Compound	Space group	Case	Theory	Remark	Result
SrRuIr2Ga4	R-3m	Co substituting for Ru, 1 in 4	r2SCAN+rVV10	-	density of states within about 0.4 eV of the Fermi level 0.353 states/eV per atom
CoFe3Ni2Pt2	No. 47	Cu replacing Fe (next to 4 Fe, 4 Ni and 4 Pt), 1 in 12	r²SCAN	-	density of states within about 0.4 eV of the Fermi level 0.554 states/eV per atom; spin polarisation near the Fermi level -54.55 %; net spin moment of the cell 50.42 μB; largest spin moment on one atom 3.241 μB
Ca2Pd4ZnGe3	P-4m2	-	r2SCAN+SOC	-	density of states within about 0.4 eV of the Fermi level 0.477 states/eV per atom
nickel carbide (Ni3C)	No. 167	-	r2SCAN+rVV10	-	density of states within about 0.4 eV of the Fermi level 0.576 states/eV per atom
Sc3Ru2Ni	P4/mmm	Mn substituting for Ni, 1 in 4	PBEsol	-	density of states within about 0.4 eV of the Fermi level 0.581 states/eV per atom; spin polarisation near the Fermi level -15.99 %; net spin moment of the cell 3.402 μB; largest spin moment on one atom 3.288 μB
Ir3Y	No. 12	-	r²SCAN	-	density of states within about 0.4 eV of the Fermi level 0.831 states/eV per atom
AlCuZr	No. 157	neutral Cu antisite on the Al site, 27-atom cell	r2SCAN+rVV10	-	density of states within about 0.4 eV of the Fermi level 0.504 states/eV per atom
AgLaY4	No. 123	-	HSE06	-	density of states within about 0.4 eV of the Fermi level 1.169 states/eV per atom
Zr4Zn2O	P-1	-	vdW-DF-cx	-	density of states within about 0.4 eV of the Fermi level 0.819 states/eV per atom
La4CoSnBi	P21/m	neutral La vacancy (next to 2 Bi, 1 Co, 4 La and 3 Sn), 28-atom cell	TM	-	density of states within about 0.4 eV of the Fermi level 0.649 states/eV per atom
Hf4Mn	No. 87	-	r2SCAN-L	-	density of states within about 0.4 eV of the Fermi level 0.985 states/eV per atom
PuCu2Si2	I4/mmm	-	LDA	not the ground state	density of states within about 0.4 eV of the Fermi level 1.457 states/eV per atom; spin polarisation near the Fermi level 81.02 %; largest spin moment on one atom 4.732 μB
CsCl-type InY	-	-	LDA	-	density of states within about 0.4 eV of the Fermi level 0.617 states/eV per atom
CuGa5O8	F-43m	Cl substituting for O (next to 4 Ga), 1 in 16	r2SCAN+D4	-	density of states within about 0.4 eV of the Fermi level 0.107 states/eV per atom; net spin moment of the cell 0.000 μB; largest spin moment on one atom 0.000 μB
AlIrSc2	No. 123	neutral Sc vacancy, 32-atom cell	r²SCAN	-	density of states within about 0.4 eV of the Fermi level 0.468 states/eV per atom
Mg2PdSc	No. 63	-	r²SCAN	-	density of states within about 0.4 eV of the Fermi level 0.598 states/eV per atom